Calculated properties

According to r2SCAN+rVV10, a gain peak (mostly the Si-O stretch of O bonded to Hf and Si) in the infrared difference spectrum (after less before, reacting groups only, field normal to the surface, 20 cm-1 line width) of the step O-H* + Hf(NEtMe)4 → O-Hf(NEtMe)3* + HNEtMe on OH-terminated amorphous SiO2 (4.1 OH nm⁻²) (1.5 nm² per periodic cell) (remark: such values missed their lab check in r2SCAN+rVV10; one small patch, and a learned potential made the glass; the product may have lower forms) has a harmonic wavenumber of 1074 cm⁻¹.